Relaxed structures from a DFT study of interstitial H near the interface of Al2O3 on As-terminated GaAs(001)

They can include metastable forms and reference structures, such as a clean host or a free molecule. Learned potentials proposed many of the starting structures, and made any amorphous part.

A periodic cell (Al56As56Ga48H5O78, charge -2, net moment 1 μB), relaxed in r2SCAN:
243
Lattice="11.3358 0 0 0 11.3358 0 -0.0883 -0.3394 31.3893" pbc="T T T"
As 9.682 3.387 0.011
As 3.691 3.513 0.262
As 1.163 6.526 0.282
As 7.544 7.187 0.308
As 1.167 0.438 0.42
H 0.106 5.456 0.498
As 10.307 9.983 0.484
As 4.955 10.119 0.698
As 6.641 0.565 0.915
Ga 8.65 5.21 1.373
Ga 11.306 2.406 1.511
Ga 5.45 2.641 1.744
Ga 2.748 5.255 1.688
Ga 11.327 8.101 1.75
Ga 5.95 8.149 1.855
Ga 2.923 11.037 1.88
Ga 8.649 10.871 2.025
As 7.14 3.934 3.005
As 4.282 6.72 3.05
As 1.362 3.806 3.128
As 9.894 6.639 3.116
As 10.006 1.125 3.24
As 1.508 9.468 3.19
As 4.245 1.144 3.327
As 7.2 9.506 3.437
Ga 8.491 2.519 4.544
Ga -0.01 5.257 4.533
Ga 5.705 5.303 4.474
Ga 2.888 8.06 4.59
Ga 0.072 10.941 4.573
Ga 2.77 2.517 4.659
Ga 8.607 8.013 4.692
Ga 5.695 11.002 4.676
As 7.132 1.089 6.036
As 4.278 3.928 5.989
As 9.907 3.893 6.021
As 1.441 6.653 5.992
As 7.078 6.661 6.036
As 4.259 9.534 6.028
As 9.999 9.528 6.03
As 1.421 1.029 6.059
Ga -0.018 2.451 7.428
Ga 5.676 2.497 7.41
Ga 2.859 5.295 7.44
Ga 0.062 8.101 7.416
Ga 5.688 8.131 7.428
Ga 8.549 10.96 7.417
Ga 8.5 5.277 7.456
Ga 2.852 10.954 7.455
As 4.278 1.067 8.845
As 1.421 3.866 8.849
As 9.937 6.72 8.839
As 7.113 9.552 8.845
As 9.928 1.039 8.877
As 7.078 3.876 8.877
As 4.261 6.733 8.865
As 1.433 9.522 8.865
Ga 2.845 2.463 10.271
Ga 8.498 2.458 10.278
Ga -0.006 5.289 10.253
Ga 5.68 5.325 10.273
Ga 2.842 8.131 10.292
Ga 8.523 8.128 10.264
Ga 0.002 10.925 10.27
Ga 5.707 10.997 10.255
As 1.423 1.014 11.66
As 7.12 1.046 11.726
As 4.256 3.923 11.682
As 9.871 3.922 11.685
As 1.409 6.688 11.691
As 7.114 6.717 11.708
As 9.899 9.538 11.72
As 4.266 9.59 11.659
Ga 11.277 2.429 12.989
Ga 5.701 8.197 13.044
Ga 5.72 2.548 13.071
Ga 2.82 5.296 13.139
Ga 11.29 8.064 13.097
Ga 2.862 10.982 13.114
Ga 8.478 5.307 13.211
Ga 8.517 10.96 13.193
As 4.29 1.171 14.445
As 1.367 3.761 14.418
As 1.404 9.48 14.449
As 9.975 1.08 14.527
As 4.306 6.8 14.478
As 9.926 6.704 14.648
As 7.042 9.523 14.581
As 7.057 3.878 14.658
Ga 2.825 2.477 15.937
Ga 11.241 5.021 15.91
Ga 2.856 8.17 15.911
Ga 0.128 10.963 15.898
Ga 5.677 11.12 15.881
Ga 5.505 5.298 16
Ga 8.546 2.421 16.062
Ga 8.532 8.198 16.079
As 1.952 6.043 17.001
As 9.569 10.107 17.092
As 3.716 10.208 17.154
As 1.886 0.63 17.355
As 3.728 4.309 17.407
As 7.053 1.009 17.515
As 10.1 3.604 17.509
As 7.034 6.699 17.486
H 5.962 2.104 17.685
H 1.498 6.269 18.429
Al 8.666 5.226 18.604
Al 10.007 9.88 19.37
Al 4.23 10.345 19.513
O 9.707 6.133 19.697
Al 6.329 7.444 19.684
O 10.809 8.387 20.026
O 5.05 8.81 20.009
O 5.304 0.372 20.099
O 8.377 10.155 20.101
O 0.137 10.717 20.064
O 8.143 4.371 20.175
O 2.147 7.566 20.229
O 2.604 10.366 20.244
Al 7.248 0.156 20.292
O 2.699 2.033 20.293
O 5.019 6.342 20.349
Al 1.441 0.624 20.395
Al 1.117 9.175 20.385
O 8.183 1.654 20.546
O 5.433 3.329 20.48
Al 4.414 1.865 20.609
O 0.222 2.02 20.569
O 0.308 4.672 20.66
Al 3.868 7.656 20.671
O 2.782 4.724 20.816
Al 1.495 5.963 20.797
O 7.681 7.76 20.768
Al 7.194 3.119 20.869
Al 9.845 4.778 20.944
Al 9.53 7.439 20.928
Al 1.486 3.302 20.985
Al 4.539 4.812 21.145
Al 9.946 1.675 21.225
Al 7.8 9.233 21.849
O 9.652 3.265 22.068
O 7.185 10.925 22.12
O 9.668 6.071 22.182
O 9.505 8.875 22.218
O 0.951 9.158 22.177
O 10.088 0.325 22.276
O 1.678 0.681 22.29
O 4.368 1.722 22.377
O 3.675 7.832 22.399
O 1.275 6.426 22.515
Al 10.777 10.091 22.572
O 6.981 2.899 22.651
O 4.815 4.91 22.821
O 1.401 3.452 22.933
Al 3.303 0.416 22.993
Al 1.989 7.993 23.003
O 4.137 10.316 22.975
O 6.626 8.545 23.166
Al 4.88 8.846 23.268
Al 5.507 2.391 23.538
Al 8.576 3.04 23.457
Al 1.241 1.8 23.659
Al 1.287 5.099 23.712
Al 7.573 0.17 23.752
Al 9.499 5.949 23.91
O 8.665 1.504 24.243
O 11.119 10.39 24.308
O 6.053 0.869 24.37
O 8.488 4.503 24.391
O 2.697 1.122 24.496
O 8.717 7.399 24.483
Al 4.59 5.115 24.553
O 11.071 5.402 24.633
O 2.712 5.637 24.609
O 1.989 8.529 24.667
O 8.637 10.39 24.661
O 11.25 1.747 24.776
Al 6.684 7.682 24.826
O 4.932 3.347 24.854
O 4.864 8.242 24.922
Al 9.972 0.406 24.953
O 6.288 5.958 25.057
Al 9.076 8.847 25.438
Al 0.726 9.532 25.479
Al 3.426 9.017 25.818
Al 7.511 4.932 25.863
Al 5.595 0.324 26
O 4.226 10.592 25.959
Al 2.837 0.567 26.198
O 7.5 8.498 26.29
O 4.145 5.035 26.449
Al 2.716 6.027 26.405
O 10.693 8.734 26.355
O 1.904 10.359 26.412
Al 10.82 5.131 26.454
Al -0.032 1.943 26.64
O 9.017 5.658 26.629
O 10.238 0.499 26.741
Al 4.735 3.389 26.663
O 4.492 1.535 26.79
O 1.768 1.937 26.784
O 6.999 0.054 26.875
O 6.553 3.82 26.911
O 10.595 3.511 26.977
O 1.103 5.647 26.969
O 3.144 7.687 26.962
Al 7.657 8.322 28.011
Al 11.075 8.711 28.209
O 3.748 3.152 28.392
Al 8.857 5.649 28.425
Al 1.846 2.419 28.534
O 7.389 6.65 28.47
Al 6.94 0.22 28.579
O 0.003 1.855 28.583
Al 4.467 1.394 28.722
Al 6.81 3.592 28.695
O 1.04 7.64 28.717
O 9.335 8.553 28.651
O 0.266 10.323 28.73
Al 10.347 0.359 28.81
O 10.559 5.511 28.766
Al 2.984 7.721 28.772
O 6.243 1.954 28.94
O 8.466 4.021 28.872
Al 1.052 5.774 28.932
O 5.197 -0.227 28.965
O 2.72 0.88 28.977
O 2.915 5.897 29.018
O 8.611 -0.152 29.092
Al 10.629 3.569 29.077
O 1.142 3.934 29.151
O 4.829 7.704 29.296
O 6.924 9.321 29.268
O 3.055 9.437 29.346
O 5.638 4.823 29.35
Al 3.887 4.49 29.616
Al 1.848 10.737 29.567
Al 4.944 9.49 29.677
Al 6.096 6.508 29.751
Al 8.611 9.614 30.051
H 10.419 0.603 30.411
H 6.922 0.439 30.857

A periodic cell (Al56As56Ga48H5O78, charge +1), relaxed in r2SCAN:
243
Lattice="11.3358 0 0 0 11.3358 0 -0.0883 -0.3394 31.3893" pbc="T T T"
As 9.41 3.403 0.332
As 3.624 3.554 0.271
As 1.068 6.518 0.276
As 7.513 7.313 0.349
As 0.844 0.429 0.39
H 0.015 5.497 0.635
As 10.302 10.044 0.568
As 4.822 10.155 0.748
As 6.529 0.585 0.941
Ga 8.457 5.367 1.601
Ga 2.686 5.286 1.703
Ga 11.151 2.466 1.787
Ga 5.334 2.673 1.78
Ga 0.013 8.088 1.824
Ga 5.853 8.184 1.903
Ga 2.723 11.029 1.909
Ga 8.535 10.922 2.104
As 7.001 3.951 3.085
As 4.2 6.743 3.075
As 1.306 3.87 3.188
As 9.833 6.72 3.187
As 4.091 1.165 3.311
As 1.414 9.488 3.27
As 9.876 1.121 3.374
As 7.105 9.531 3.48
Ga 5.59 5.338 4.56
Ga 11.245 5.297 4.613
Ga 2.836 8.075 4.65
Ga 2.685 2.538 4.723
Ga 8.371 2.568 4.653
Ga 11.317 10.948 4.69
Ga 5.573 11.036 4.697
Ga 8.51 8.061 4.774
As 4.186 3.947 6.042
As 1.37 6.686 6.035
As 1.343 1.053 6.112
As 7.011 1.109 6.073
As 9.828 3.926 6.07
As 6.995 6.682 6.081
As 9.906 9.546 6.107
As 4.183 9.559 6.066
Ga 5.587 2.522 7.477
Ga 11.24 2.477 7.491
Ga 2.776 5.319 7.503
Ga 8.421 5.305 7.518
Ga -0.012 8.118 7.486
Ga 5.612 8.155 7.484
Ga 2.778 10.973 7.514
Ga 8.449 10.992 7.478
As 4.205 1.081 8.889
As 9.848 1.061 8.913
As 1.348 3.884 8.891
As 7.009 3.893 8.917
As 9.868 6.733 8.884
As 4.191 6.751 8.902
As 1.37 9.536 8.908
As 7.036 9.569 8.887
Ga 2.778 2.479 10.318
Ga 8.428 2.478 10.332
Ga 5.616 5.344 10.317
Ga 11.263 5.303 10.306
Ga 2.782 8.147 10.346
Ga 8.456 8.145 10.309
Ga 11.269 10.943 10.309
Ga 5.638 11.013 10.308
As 1.363 1.022 11.689
As 4.201 3.932 11.71
As 9.811 3.935 11.726
As 1.356 6.694 11.725
As 7.056 6.729 11.742
As 9.842 9.548 11.744
As 4.213 9.601 11.703
As 7.056 1.057 11.764
Ga 11.226 2.439 13.02
Ga 5.66 2.559 13.113
Ga 11.236 8.073 13.122
Ga 5.656 8.209 13.089
Ga 2.776 5.301 13.171
Ga 2.809 10.996 13.153
Ga 8.466 10.968 13.221
Ga 8.421 5.32 13.254
As 1.337 3.755 14.438
As 9.929 1.08 14.542
As 4.237 1.181 14.49
As 4.263 6.801 14.505
As 1.358 9.48 14.464
As 7.014 9.53 14.619
As 7.011 3.877 14.69
As 9.886 6.714 14.671
Ga 11.209 5.021 15.908
Ga 2.805 8.165 15.926
Ga 0.091 10.966 15.902
Ga 5.64 11.122 15.904
Ga 2.777 2.486 15.996
Ga 5.464 5.299 16.025
Ga 8.516 2.42 16.082
Ga 8.52 8.213 16.119
As 1.895 6.05 17.019
As 9.556 10.139 17.135
As 3.685 10.187 17.148
As 1.833 0.599 17.397
As 3.68 4.332 17.442
As 7.027 1.008 17.542
As 10.116 3.568 17.5
As 7.039 6.677 17.488
H 5.929 2.092 17.727
H 1.397 6.27 18.437
Al 8.698 5.207 18.564
Al 10.058 9.84 19.392
Al 4.26 10.255 19.484
O 9.751 6.114 19.649
Al 6.416 7.39 19.706
O 10.928 8.328 19.936
O 5.093 8.732 20.008
O 5.321 0.281 20.08
O 8.195 4.346 20.137
O 8.433 10.134 20.111
O 2.746 1.99 20.243
O 2.267 7.502 20.211
O 2.598 10.313 20.169
Al 7.285 0.127 20.251
Al 1.499 0.571 20.376
O 5.494 3.243 20.401
O 5.153 6.253 20.441
Al 1.218 9.075 20.372
O 0.078 10.653 20.398
O 8.274 1.602 20.541
Al 4.46 1.79 20.552
O 0.28 1.962 20.586
O 0.375 4.634 20.59
Al 1.568 5.918 20.737
Al 3.969 7.549 20.69
Al 7.26 3.067 20.787
O 2.861 4.687 20.782
O 7.768 7.745 20.771
Al 1.554 3.271 20.901
Al 9.907 4.756 20.881
Al 9.614 7.421 20.879
Al 4.61 4.692 21.108
Al 10.003 1.659 21.257
Al 7.898 9.243 21.832
O 9.719 3.271 22.039
O 9.762 6.058 22.129
O 9.63 8.899 22.129
O 7.216 10.921 22.095
O 1.091 9.058 22.151
O 1.796 0.615 22.26
O 4.421 1.694 22.328
O 3.797 7.713 22.427
Al 10.957 10.121 22.353
O 10.162 0.404 22.479
O 1.358 6.375 22.468
O 7.029 2.91 22.569
O 4.86 4.514 22.831
O 1.507 3.447 22.857
Al 3.424 0.389 23.001
Al 2.101 7.917 22.992
O 4.148 10.234 22.987
O 6.71 8.523 23.151
Al 4.969 8.804 23.252
Al 5.468 2.614 23.419
Al 8.591 3.065 23.384
Al 1.373 1.803 23.531
Al 1.348 5.065 23.649
Al 7.526 0.228 23.722
Al 9.555 5.947 23.843
O 8.655 1.554 24.208
O 11.216 10.319 24.168
O 8.526 4.517 24.338
O 6.031 0.939 24.353
O 8.777 7.391 24.442
Al 10.063 0.407 24.481
O 2.766 1.144 24.48
O 8.668 10.419 24.542
O -0.007 1.794 24.571
Al 4.631 5.058 24.559
O 11.13 5.396 24.594
O 2.791 5.601 24.559
O 2.084 8.466 24.661
Al 6.768 7.67 24.801
O 5.019 3.333 24.941
O 4.957 8.239 24.929
O 6.308 5.935 24.999
Al 9.143 8.895 25.315
Al 0.802 9.512 25.371
Al 7.526 4.894 25.797
Al 3.516 9.003 25.786
Al 5.638 0.369 25.984
O 4.272 10.6 25.962
Al 2.878 0.542 26.16
Al 0.019 1.972 26.335
Al 2.76 6.045 26.338
O 7.604 8.511 26.258
O 10.753 8.748 26.279
Al 10.858 5.17 26.394
O 1.924 10.351 26.372
O 10.323 0.525 26.478
O 4.168 5.037 26.477
O 9.015 5.617 26.588
Al 4.774 3.394 26.711
O 4.491 1.53 26.834
O 1.728 1.866 26.815
O 7.009 0.057 26.927
O 10.667 3.495 26.868
O 1.16 5.641 26.932
O 6.611 3.849 26.965
O 3.196 7.685 26.957
Al 7.741 8.399 27.983
Al 11.144 8.7 28.091
Al 10.335 0.328 28.246
O 3.759 3.154 28.429
Al 8.859 5.654 28.361
Al 1.799 2.388 28.546
O 7.459 6.73 28.509
Al 6.961 0.125 28.641
O 10.575 5.512 28.624
O 9.437 8.608 28.614
Al 4.472 1.395 28.737
O 11.159 1.813 28.701
Al 6.88 3.557 28.727
O 1.062 7.629 28.678
Al 2.987 7.712 28.749
O 0.21 10.364 28.657
Al 10.577 3.561 28.765
O 8.595 3.971 28.864
Al 1.07 5.755 28.883
O 5.162 -0.239 29.002
O 6.269 1.932 28.987
O 8.819 0.025 29.107
O 2.679 0.896 29.072
O 1.058 3.903 29.082
O 2.93 5.902 29.093
O 7.137 9.53 29.222
O 4.866 7.792 29.291
O 5.716 4.844 29.39
O 2.953 9.434 29.375
Al 3.946 4.497 29.635
Al 1.763 10.756 29.558
Al 6.128 6.567 29.75
Al 4.766 9.549 29.746
Al 8.828 9.74 29.945
H 10.355 3.764 30.786
H 6.831 0.406 30.875

A periodic cell (Al56As56Ga48H5O78, charge +1), relaxed in r2SCAN:
243
Lattice="11.3358 0 0 0 11.3358 0 -0.0883 -0.3394 31.3893" pbc="T T T"
As 9.886 3.725 0.137
As 3.625 3.54 0.266
As 1.135 6.547 0.283
As 7.518 7.318 0.322
As 0.873 0.393 0.382
H 0.081 5.522 0.625
As 10.316 10.024 0.557
As 4.838 10.141 0.735
As 6.541 0.569 0.927
Ga 8.487 5.379 1.546
Ga 11.255 2.449 1.728
Ga 2.729 5.286 1.707
Ga 5.349 2.665 1.754
Ga 0.045 8.088 1.829
Ga 5.878 8.183 1.896
Ga 2.754 11.014 1.904
Ga 8.558 10.919 2.087
As 7.046 3.946 3.027
As 4.235 6.745 3.073
As 1.345 3.865 3.182
As 9.859 6.707 3.163
As 9.909 1.149 3.31
As 4.12 1.161 3.3
As 1.441 9.489 3.272
As 7.134 9.531 3.469
Ga 5.639 5.333 4.529
Ga 8.409 2.574 4.615
Ga 11.272 5.288 4.597
Ga 2.865 8.073 4.647
Ga 2.721 2.537 4.717
Ga 0.001 10.969 4.657
Ga 5.603 11.036 4.687
Ga 8.54 8.055 4.756
As 7.047 1.116 6.046
As 4.228 3.949 6.02
As 1.394 6.681 6.02
As 1.368 1.055 6.096
As 9.853 3.924 6.054
As 7.026 6.678 6.065
As 4.212 9.56 6.056
As 9.935 9.553 6.077
Ga 5.621 2.522 7.46
Ga 11.266 2.476 7.477
Ga 2.808 5.316 7.483
Ga 8.449 5.303 7.506
Ga 0.014 8.123 7.465
Ga 5.639 8.152 7.47
Ga 2.802 10.973 7.501
Ga 8.476 10.992 7.456
As 4.231 1.082 8.87
As 9.872 1.06 8.898
As 1.375 3.884 8.873
As 7.035 3.893 8.905
As 4.216 6.75 8.888
As 9.894 6.737 8.866
As 1.393 9.536 8.893
As 7.062 9.57 8.869
Ga 2.802 2.478 10.303
Ga 8.452 2.476 10.32
Ga 5.639 5.342 10.305
Ga 11.288 5.304 10.29
Ga 2.804 8.145 10.333
Ga 8.48 8.145 10.295
Ga 11.291 10.942 10.296
Ga 5.661 11.012 10.292
As 1.385 1.022 11.674
As 4.222 3.931 11.698
As 9.835 3.936 11.711
As 1.377 6.694 11.713
As 7.078 6.73 11.728
As 9.862 9.548 11.732
As 4.234 9.601 11.688
As 7.077 1.056 11.751
Ga 11.246 2.438 13.009
Ga 5.679 2.557 13.102
Ga 11.255 8.072 13.111
Ga 5.676 8.208 13.078
Ga 2.828 10.995 13.14
Ga 2.795 5.3 13.161
Ga 8.441 5.32 13.241
Ga 8.484 10.966 13.211
As 1.353 3.756 14.428
As 9.946 1.08 14.533
As 4.253 1.18 14.479
As 4.282 6.801 14.493
As 1.375 9.48 14.453
As 7.03 9.53 14.61
As 7.029 3.878 14.678
As 9.901 6.715 14.662
Ga 11.223 5.022 15.9
Ga 2.823 8.165 15.915
Ga 0.107 10.964 15.893
Ga 5.655 11.122 15.897
Ga 2.792 2.485 15.985
Ga 5.48 5.3 16.016
Ga 8.531 2.419 16.074
Ga 8.532 8.213 16.114
As 1.912 6.051 17.005
As 9.572 10.137 17.13
As 3.697 10.187 17.142
As 1.845 0.6 17.387
As 3.696 4.332 17.431
As 7.037 1.01 17.535
As 10.126 3.572 17.493
As 7.047 6.678 17.486
H 5.94 2.095 17.713
H 1.42 6.277 18.423
Al 8.701 5.203 18.565
Al 10.051 9.835 19.393
Al 4.254 10.251 19.484
O 9.747 6.109 19.66
Al 6.41 7.386 19.706
O 10.917 8.324 19.94
O 5.084 8.726 20.007
O 5.318 0.278 20.079
O 8.192 4.336 20.134
O 8.424 10.128 20.108
O 2.737 1.983 20.244
O 2.254 7.494 20.215
O 2.589 10.307 20.165
Al 7.279 0.121 20.258
Al 1.49 0.565 20.381
O 5.486 3.238 20.403
O 5.144 6.248 20.437
Al 1.208 9.069 20.375
O 0.071 10.648 20.399
O 8.266 1.596 20.545
Al 4.452 1.785 20.554
O 0.27 1.956 20.586
O 0.366 4.626 20.596
Al 1.558 5.91 20.747
Al 3.959 7.544 20.69
Al 7.253 3.062 20.79
O 2.853 4.68 20.785
O 7.76 7.74 20.774
Al 1.545 3.263 20.907
Al 9.898 4.751 20.89
Al 9.607 7.416 20.888
Al 4.602 4.689 21.109
Al 9.995 1.656 21.261
Al 7.889 9.235 21.837
O 9.708 3.266 22.046
O 9.753 6.051 22.14
O 9.622 8.896 22.135
O 7.212 10.914 22.098
O 1.082 9.052 22.154
O 1.783 0.608 22.262
O 4.409 1.687 22.328
O 3.785 7.706 22.427
Al 10.95 10.12 22.36
O 10.156 0.402 22.483
O 1.342 6.366 22.476
O 7.018 2.905 22.572
O 4.854 4.517 22.832
O 1.496 3.435 22.859
Al 3.413 0.38 23.001
Al 2.089 7.908 22.995
O 4.147 10.229 22.972
O 6.702 8.516 23.154
Al 4.96 8.797 23.25
Al 5.455 2.606 23.42
Al 8.579 3.057 23.391
Al 1.357 1.792 23.539
Al 7.519 0.22 23.727
Al 1.329 5.051 23.656
Al 9.547 5.932 23.855
O 8.645 1.546 24.215
O 11.216 10.326 24.172
O 8.513 4.506 24.349
O 6.022 0.932 24.352
O 8.769 7.377 24.449
Al 10.056 0.406 24.495
O 2.75 1.127 24.481
O 8.665 10.412 24.546
O -0.022 1.801 24.585
Al 4.613 5.052 24.562
O 11.114 5.359 24.608
O 2.77 5.595 24.563
O 2.075 8.469 24.659
Al 6.757 7.657 24.802
O 4.974 3.319 24.933
O 4.946 8.226 24.926
O 6.297 5.924 25.006
Al 9.132 8.885 25.317
Al 0.795 9.511 25.376
Al 7.516 4.885 25.81
Al 3.507 8.989 25.785
Al 5.627 0.356 25.982
O 4.261 10.586 25.954
Al 2.866 0.532 26.163
Al 2.736 6.029 26.345
O 7.591 8.505 26.255
O 10.743 8.743 26.275
Al 0.003 1.977 26.354
Al 10.837 5.118 26.415
O 1.913 10.344 26.386
O 10.315 0.522 26.494
O 4.149 5.029 26.475
O 9.011 5.595 26.608
Al 4.742 3.38 26.702
O 4.477 1.513 26.828
O 1.718 1.86 26.815
O 7.001 0.052 26.922
O 10.65 3.469 26.948
O 6.577 3.831 26.948
O 1.134 5.622 26.942
O 3.177 7.672 26.952
Al 7.733 8.386 27.98
Al 11.134 8.686 28.086
Al 10.34 0.32 28.259
O 3.763 3.142 28.419
Al 8.85 5.628 28.385
O 7.449 6.72 28.502
Al 6.954 0.12 28.635
Al 1.762 2.362 28.553
O 9.427 8.602 28.61
Al 4.461 1.386 28.73
O 11.197 1.78 28.74
Al 6.831 3.558 28.71
O 10.559 5.493 28.695
O 1.05 7.616 28.676
Al 2.973 7.702 28.742
O 0.202 10.344 28.659
Al 10.579 3.543 28.947
O 8.518 3.975 28.892
Al 1.056 5.739 28.879
O 5.155 -0.249 28.993
O 6.255 1.922 28.991
O 8.816 0.025 29.118
O 2.676 0.884 29.068
O 1.083 3.895 29.117
O 2.917 5.896 29.079
O 7.131 9.524 29.216
O 4.857 7.783 29.28
O 5.682 4.845 29.385
O 2.95 9.421 29.369
Al 1.761 10.742 29.541
Al 3.918 4.486 29.62
Al 6.115 6.558 29.733
Al 4.763 9.538 29.73
Al 8.822 9.728 29.94
H 6.833 0.383 30.857
H 8.715 2.323 31.381

A periodic cell (Al56As56Ga48H5O78, net moment 1 μB), relaxed in r2SCAN:
243
Lattice="11.3358 0 0 0 11.3358 0 -0.0883 -0.3394 31.3893" pbc="T T T"
As 9.457 3.358 0.321
As 3.653 3.549 0.271
As 1.057 6.503 0.268
As 7.498 7.225 0.347
As 1.095 0.547 0.412
As 10.247 10.058 0.516
H 0.014 5.478 0.641
As 4.878 10.134 0.734
As 6.563 0.576 0.934
Ga 8.465 5.31 1.594
Ga 11.248 2.41 1.722
Ga 2.697 5.282 1.693
Ga 11.283 8.138 1.74
Ga 5.368 2.652 1.774
Ga 5.877 8.159 1.893
Ga 2.827 11.062 1.898
Ga 8.553 10.871 2.063
As 7.027 3.919 3.098
As 4.212 6.733 3.073
As 1.328 3.855 3.178
As 9.855 6.702 3.159
As 1.439 9.489 3.2
As 9.904 1.099 3.323
As 4.165 1.157 3.342
As 7.12 9.511 3.476
Ga 5.608 5.324 4.546
Ga 8.421 2.529 4.632
Ga 11.266 5.289 4.588
Ga 2.829 8.082 4.614
Ga 0.012 10.933 4.634
Ga 2.714 2.527 4.71
Ga 8.537 8.04 4.75
Ga 5.617 11.014 4.711
As 4.209 3.935 6.041
As 1.389 6.678 6.022
As 1.361 1.036 6.091
As 7.056 1.091 6.079
As 9.854 3.913 6.057
As 7.017 6.67 6.072
As 4.194 9.544 6.056
As 9.938 9.535 6.081
Ga 5.616 2.506 7.465
Ga 11.264 2.462 7.471
Ga 2.796 5.312 7.487
Ga 8.442 5.289 7.501
Ga 0.007 8.108 7.467
Ga 5.627 8.142 7.467
Ga 2.794 10.961 7.497
Ga 8.486 10.97 7.467
As 9.876 1.048 8.909
As 4.223 1.068 8.881
As 1.368 3.872 8.882
As 7.03 3.881 8.913
As 4.211 6.74 8.898
As 9.886 6.722 8.875
As 1.386 9.525 8.901
As 7.057 9.554 8.879
Ga 2.797 2.468 10.307
Ga 8.45 2.464 10.321
Ga 5.634 5.331 10.309
Ga 11.28 5.291 10.293
Ga 2.799 8.137 10.335
Ga 8.473 8.13 10.3
Ga 11.29 10.931 10.303
Ga 5.657 11 10.294
As 1.382 1.012 11.687
As 4.218 3.921 11.708
As 9.829 3.924 11.722
As 1.37 6.684 11.72
As 7.072 6.717 11.741
As 9.856 9.537 11.742
As 4.23 9.59 11.699
As 7.073 1.046 11.759
Ga 11.242 2.428 13.016
Ga 5.676 2.547 13.108
Ga 11.25 8.062 13.117
Ga 5.671 8.198 13.085
Ga 2.826 10.985 13.148
Ga 2.788 5.291 13.166
Ga 8.438 5.309 13.249
Ga 8.479 10.957 13.216
As 1.347 3.748 14.44
As 9.941 1.071 14.543
As 4.251 1.171 14.49
As 4.275 6.792 14.504
As 1.371 9.471 14.464
As 7.025 9.522 14.62
As 7.023 3.868 14.689
As 9.897 6.706 14.674
Ga 11.219 5.014 15.911
Ga 2.817 8.157 15.926
Ga 0.103 10.957 15.901
Ga 5.65 11.113 15.909
Ga 2.788 2.476 15.992
Ga 5.474 5.29 16.024
Ga 8.526 2.411 16.083
Ga 8.528 8.206 16.121
As 1.908 6.041 17.022
As 9.569 10.13 17.14
As 3.691 10.18 17.156
As 1.841 0.594 17.398
As 3.692 4.321 17.443
As 7.034 1.002 17.548
As 10.117 3.567 17.506
As 7.04 6.673 17.496
H 5.936 2.087 17.727
H 1.416 6.261 18.441
Al 8.697 5.203 18.574
Al 10.048 9.837 19.404
Al 4.247 10.256 19.497
O 9.745 6.109 19.665
Al 6.403 7.388 19.712
O 10.916 8.325 19.947
O 5.08 8.731 20.017
O 5.311 0.284 20.088
O 8.188 4.341 20.145
O 8.419 10.13 20.113
O 2.251 7.496 20.223
O 2.584 10.31 20.18
Al 7.276 0.125 20.261
O 2.731 1.984 20.258
Al 1.486 0.566 20.403
O 5.484 3.242 20.409
O 5.136 6.253 20.445
Al 1.203 9.071 20.387
O 0.069 10.649 20.408
O 8.264 1.599 20.552
Al 4.447 1.79 20.564
O 0.266 1.958 20.601
O 0.364 4.628 20.608
Al 3.954 7.551 20.703
Al 7.251 3.065 20.8
O 2.849 4.679 20.796
Al 1.557 5.912 20.759
O 7.755 7.741 20.777
Al 1.54 3.264 20.928
Al 9.896 4.753 20.9
Al 9.602 7.418 20.893
Al 4.599 4.692 21.117
Al 9.992 1.654 21.276
Al 7.882 9.238 21.842
O 9.707 3.267 22.054
O 9.751 6.056 22.144
O 9.614 8.897 22.133
O 7.208 10.92 22.101
O 1.075 9.053 22.164
O 1.779 0.618 22.283
O 4.405 1.702 22.337
O 3.778 7.717 22.438
Al 10.94 10.114 22.377
O 10.151 0.397 22.492
O 1.345 6.369 22.485
O 7.02 2.911 22.579
O 4.853 4.525 22.837
O 1.487 3.442 22.882
Al 3.412 0.395 23.017
Al 2.083 7.912 23.012
O 4.147 10.245 22.96
O 6.69 8.523 23.152
Al 4.95 8.812 23.26
Al 5.458 2.613 23.43
Al 8.581 3.062 23.402
Al 1.354 1.798 23.569
Al 7.515 0.225 23.732
Al 1.333 5.064 23.678
Al 9.548 5.95 23.863
O 8.643 1.548 24.22
O 11.195 10.304 24.187
O 6.017 0.941 24.349
O 8.514 4.52 24.344
O 8.77 7.399 24.443
Al 10.047 0.397 24.52
O 2.758 1.141 24.496
O 8.651 10.411 24.549
O -0.026 1.778 24.608
Al 4.62 5.065 24.567
O 11.118 5.402 24.615
O 2.781 5.608 24.573
O 2.067 8.472 24.674
Al 6.751 7.675 24.804
O 4.998 3.337 24.941
O 4.938 8.25 24.935
O 6.298 5.941 24.997
Al 9.131 8.893 25.336
Al 0.782 9.508 25.401
Al 7.518 4.904 25.804
Al 3.495 9.012 25.806
Al 5.623 0.376 25.984
O 4.258 10.608 25.963
Al 2.863 0.551 26.187
O 7.58 8.509 26.254
O 10.737 8.745 26.306
Al -0.016 1.956 26.389
Al 10.848 5.177 26.429
Al 2.756 6.045 26.364
O 1.915 10.354 26.381
O 10.297 0.49 26.493
O 4.172 5.047 26.479
O 8.998 5.632 26.59
Al 4.769 3.401 26.714
O 4.488 1.542 26.828
O 1.713 1.889 26.802
O 7.001 0.063 26.912
O 10.633 3.497 26.867
O 1.158 5.634 26.944
O 6.608 3.842 26.951
O 3.184 7.69 26.969
Al 7.707 8.379 27.978
Al 11.117 8.699 28.137
Al 10.303 0.289 28.275
O 3.738 3.161 28.423
Al 8.846 5.661 28.368
Al 1.826 2.405 28.53
O 7.428 6.711 28.501
Al 6.949 0.123 28.629
O 10.567 5.514 28.601
O 9.393 8.596 28.614
Al 4.471 1.397 28.733
O 11.121 1.8 28.656
Al 6.876 3.555 28.718
O 1.05 7.627 28.695
O 0.211 10.359 28.688
Al 10.556 3.547 28.769
Al 2.98 7.715 28.767
O 8.585 3.974 28.861
Al 1.059 5.751 28.914
O 5.159 -0.231 28.995
O 2.691 0.887 28.99
O 6.263 1.934 28.971
O 8.773 -0.024 29.108
O 1.037 3.888 29.079
O 2.92 5.894 29.086
O 7.054 9.494 29.199
O 4.852 7.766 29.293
O 5.703 4.825 29.357
O 2.973 9.437 29.377
Al 3.942 4.497 29.643
Al 1.788 10.771 29.576
Al 4.812 9.534 29.727
Al 6.106 6.539 29.758
Al 8.734 9.683 29.994
H 10.36 3.765 30.762
H 6.866 0.414 30.869
